amorphous indium zinc oxide with an atomic In:Zn ratio of 2:1, In atom (bonded to 5 O and 1 H; to 6 O without the defect; 1.99 Å from the defect) at an O vacancy holding two H (charge 0; as two H on metals; the missing O was bonded to 4 In; nearest metals In at 1.9 Å, In at 2.1 Å, In at 2.4 Å, In at 2.6 Å and In at 3.4 Å) by r²SCAN (remark: not checked against measurements; a learned potential made the glass; with the core hole its sign may differ) => In 1s binding energy shift in the initial-state approximation, relative to the In mean in the pristine film -0.36 eV, In 1s binding energy shift without final-state effects, relative to the same atom in the absence of the defect 0.40 eV